Simulation summary

[r2SCAN meta-GGA] InGaZnO4 (amorphous), In atom (neighbours O at 2.10, 2.11, 2.12, 2.14, 2.15 and 2.51 Å; nearest metal Zn at 3.09 Å; 3.1 Å from the defect) at interstitial H (charge +1; as a hydroxyl; nearest metals In at 2.5 Å, In at 2.7 Å, Ga at 2.7 Å, Ga at 2.9 Å and In at 3.1 Å) (remark: not checked against measurements; a learned potential made the glass; without the cell's charged background, about 0.2 eV higher per unit of positive charge; with the core hole its sign may differ): initial-state indium 1s core-electron binding energy minus its mean value in the film without defects = -0.07 eV, initial-state In 1s core-level binding energy shift relative to the same atom in the defect-free structure = 0.35 eV
[r2SCAN meta-GGA] amorphous In-Ga oxide (In:Ga = 3:1), In atom (bonded to 6 O; 2.74 Å from the defect) at interstitial H (charge -1; as a hydroxyl; nearest metals In at 2.5 Å, In at 2.7 Å, In at 2.7 Å, In at 2.7 Å and In at 2.8 Å) (remark: not checked against measurements; a learned potential made the glass; it may ionize in a larger cell; metals trap two of the electrons, and in HSE06 such forms are almost never as stable as charge +1; without the cell's charged background, about 0.2 eV higher per unit of positive charge; with the core hole its sign may differ): initial-state indium 1s core-electron binding energy minus its mean value in the film without defects = 0.26 eV, initial-state In 1s core-level binding energy shift relative to the same atom in the defect-free structure = 0.12 eV
[r2SCAN meta-GGA] amorphous multicomponent oxide with In, Ga and Zn cations in a mole ratio of 4:2:3, In atom (bonded to 6 O; to 5 O without the defect; 2.75 Å from the defect) at interstitial H (charge -1; as a hydroxyl; nearest metals Zn at 2.5 Å, In at 2.7 Å, In at 2.7 Å, In at 2.9 Å and Ga at 3.1 Å) (remark: not checked against measurements; a learned potential made the glass; it may ionize in a larger cell; metals trap two of the electrons, and in HSE06 such forms are almost never as stable as charge +1; without the cell's charged background, about 0.2 eV higher per unit of positive charge; with the core hole its sign may differ): initial-state indium 1s core-electron binding energy minus its mean value in the film without defects = 0.38 eV, initial-state In 1s core-level binding energy shift relative to the same atom in the defect-free structure = -0.25 eV
[r2SCAN meta-GGA] amorphous multicomponent oxide with In, Ga and Zn cations in a mole ratio of 3:1:2, In atom (bonded to 5 O; to 6 O without the defect; 2.45 Å from the defect) at an O vacancy holding two H (charge +2; as one H on metal and a hydroxyl; the missing O was bonded to 2 In and 1 Ga; nearest metals Ga at 1.8 Å, In at 2.2 Å, In at 2.4 Å, Ga at 3.4 Å and Zn at 3.5 Å) (remark: not checked against measurements; a learned potential made the glass; without the cell's charged background, about 0.2 eV higher per unit of positive charge; with the core hole its sign may differ): initial-state indium 1s core-electron binding energy minus its mean value in the film without defects = -0.03 eV, initial-state In 1s core-level binding energy shift relative to the same atom in the defect-free structure = 0.40 eV
[r2SCAN meta-GGA] amorphous multicomponent oxide with In, Ga and Zn cations in a mole ratio of 2:1:1, In atom (bonded to 5 O; 2.51 Å from the defect) at an O vacancy (charge 0; the missing O was bonded to 2 In and 2 Zn; nearest metals Zn at 1.6 Å, Zn at 1.9 Å, In at 2.1 Å, In at 2.5 Å and Ga at 3.4 Å) (remark: not checked against measurements; a learned potential made the glass; with the core hole its sign may differ): initial-state indium 1s core-electron binding energy minus its mean value in the film without defects = 0.38 eV, initial-state In 1s core-level binding energy shift relative to the same atom in the defect-free structure = 0.24 eV
[r2SCAN meta-GGA] amorphous In-Ga-Zn oxide (In:Ga:Zn = 10:1:1), In atom (bonded to 5 O; 3.56 Å from the defect) at interstitial H (charge -1; as H on metal; nearest metals In at 1.8 Å, In at 2.1 Å, Ga at 2.9 Å, In at 3.6 Å and In at 3.7 Å) (remark: not checked against measurements; a learned potential made the glass; usually not the lowest form at this charge; without the cell's charged background, about 0.2 eV higher per unit of positive charge; with the core hole its sign may differ): initial-state indium 1s core-electron binding energy minus its mean value in the film without defects = 0.17 eV, initial-state In 1s core-level binding energy shift relative to the same atom in the defect-free structure = 0.07 eV
[r2SCAN meta-GGA] In2O3 (amorphous), In atom (bonded to 5 O; to 6 O without the defect; 2.58 Å from the defect) at an O vacancy holding two H (charge +2; as one H on metal and a hydroxyl; the missing O was bonded to 4 In; nearest metals In at 2.1 Å, In at 2.5 Å, In at 2.8 Å, In at 2.9 Å and In at 3.5 Å) (remark: not checked against measurements; a learned potential made the glass; without the cell's charged background, about 0.2 eV higher per unit of positive charge; with the core hole its sign may differ): initial-state indium 1s core-electron binding energy minus its mean value in the film without defects = 0.23 eV, initial-state In 1s core-level binding energy shift relative to the same atom in the defect-free structure = 0.34 eV
[r2SCAN meta-GGA] amorphous In-Ga mixed oxide with a molar In-to-Ga ratio of 1:1, In atom (bonded to 6 O; 3.68 Å from the defect) at interstitial H (charge +1; as a hydroxyl; nearest metals Ga at 2.4 Å, In at 2.7 Å, In at 2.8 Å, Ga at 3.1 Å and Ga at 3.3 Å) (remark: not checked against measurements; a learned potential made the glass; without the cell's charged background, about 0.2 eV higher per unit of positive charge; with the core hole its sign may differ): initial-state indium 1s core-electron binding energy minus its mean value in the film without defects = -0.33 eV, initial-state In 1s core-level binding energy shift relative to the same atom in the defect-free structure = -0.05 eV
[r2SCAN meta-GGA] amorphous multicomponent oxide with In, Ga and Zn cations in a mole ratio of 3:1:1, In atom (bonded to 5 O; to 6 O without the defect; 2.76 Å from the defect) at interstitial H (charge +1; as a hydroxyl; nearest metals Zn at 2.5 Å, In at 2.7 Å, Zn at 2.7 Å, In at 2.8 Å and Zn at 2.8 Å) (remark: not checked against measurements; a learned potential made the glass; without the cell's charged background, about 0.2 eV higher per unit of positive charge; with the core hole its sign may differ): initial-state indium 1s core-electron binding energy minus its mean value in the film without defects = -0.06 eV, initial-state In 1s core-level binding energy shift relative to the same atom in the defect-free structure = -0.03 eV
[r2SCAN meta-GGA] amorphous In-Zn mixed oxide with a molar In-to-Zn ratio of 1:1, In atom (bonded to 6 O; 3.93 Å from the defect) at interstitial H (charge -1; as a hydroxyl; nearest metals Zn at 2.4 Å, Zn at 2.6 Å, Zn at 2.7 Å, Zn at 2.7 Å and Zn at 2.9 Å) (remark: not checked against measurements; a learned potential made the glass; it may ionize in a larger cell; metals trap two of the electrons, and in HSE06 such forms are almost never as stable as charge +1; includes a lasting rearrangement of the glass; without the cell's charged background, about 0.2 eV higher per unit of positive charge; with the core hole its sign may differ): initial-state indium 1s core-electron binding energy minus its mean value in the film without defects = -0.14 eV, initial-state In 1s core-level binding energy shift relative to the same atom in the defect-free structure = 0.05 eV
[r2SCAN meta-GGA] amorphous multicomponent oxide with In, Ga and Zn cations in a mole ratio of 2:3:1, In atom (bonded to 5 O; 3.67 Å from the defect) at an O vacancy (charge +2; the missing O was bonded to 1 In and 2 Ga; nearest metals In at 2.2 Å, Ga at 2.2 Å, Ga at 2.3 Å, In at 3.4 Å and Zn at 3.4 Å) (remark: not checked against measurements; a learned potential made the glass; without the cell's charged background, about 0.2 eV higher per unit of positive charge; with the core hole its sign may differ): initial-state indium 1s core-electron binding energy minus its mean value in the film without defects = 0.63 eV, initial-state In 1s core-level binding energy shift relative to the same atom in the defect-free structure = 0.18 eV
[r2SCAN meta-GGA] amorphous In-Ga-Zn oxide (In:Ga:Zn = 1:1:4), In atom (bonded to 6 O; 3.98 Å from the defect) at interstitial H (charge +1; as a hydroxyl; nearest metals Zn at 2.3 Å, Ga at 2.5 Å, Zn at 2.5 Å, In at 2.6 Å and Zn at 2.9 Å) (remark: not checked against measurements; a learned potential made the glass; includes a lasting rearrangement of the glass; without the cell's charged background, about 0.2 eV higher per unit of positive charge; with the core hole its sign may differ): initial-state indium 1s core-electron binding energy minus its mean value in the film without defects = -0.14 eV, initial-state In 1s core-level binding energy shift relative to the same atom in the defect-free structure = 0.05 eV